Computed values

| Crystal | Case | Functional | Remark | Mean internuclear distance r of the bonds taking part in the stretch [Å] |
|---|---|---|---|---|
| hydroxylated α-cristobalite SiO2(101) (single silanols, 4.9 OH/nm²) | band of the Si-C stretch of CH3 bonded to Si (mixed with the skeletal bend at Si bonded to C, two N and O; one mode per cell) at the reacting site after the step O-H* + SiMe2(NMe2)2 → O-SiMe(NMe2)2* + CH4, in-plane cell area of 1.6 nm² | rev-vdW-DF2 | the product may have lower forms | 1.865 |
| clean Si(001)-2×1 | band of the Ge-H stretch of GeH bonded to Ge and two Si (one mode per cell) at the reacting site after the step PH3(g) → PH2* + H* (at the two atoms of one dimer (bare Ge and bare Ge)), 2.4 nm² cell | rev-vdW-DF2 | the product may have lower forms | 1.552 |
| β-Si3N4(0001) with 6.0 NH2 and 6.0 NH per nm² | band of the Si-N stretch of NH2 bonded to Si (mixed with the motion of the slab's own bonds; one mode per cell) at the reacting site before the step N-MoF5* + N2H4 → N-MoF4(NHNH2)* + HF (earlier: MoF6 binds at N-H and loses F as HF; one surface proton had also moved), 1.5 nm² cell | DFT-PBEsol | - | 1.721 |